DFT results

monoclinic WTi3Mo2C6 [C2/m, No. 12], (100) face, 9.2 Å film by HSE => work function 3.9 eV
tetragonal ScRhPtIn [I-4m2, No. 119], (100) face, 6.4 Å film by HSE (remark: doubtful) => work function 3.9 eV
hexagonal Mg3La3Ir2Au [P-62m, No. 189], (10-10) face, 19.6 Å film by GGA-PBEsol => work function 2.6 eV
NbWTe4, two-dimensional (2D) nanosheet by DFT-LDA => work function 5.3 eV
trigonal Mg3Ag2Ga4Al2 [P-3m1, No. 164], (0001) face, 12.2 Å film by vdW-DF-cx => work function 4.0 eV
orthorhombic V3W3Mo2 [Immm, No. 71], (010) face, 10.9 Å film by r2SCAN+SOC => work function 4.8 eV
ZrRhCuIn, (110) film, about 9 Å thick, with Co for the outermost Cu by r²SCAN => work function 4.0 eV
Mg3Ir2Ag, (110)-oriented film, about 11 Å thick (on the ordered crystal's own axes) by r²SCAN => work function 4.4 eV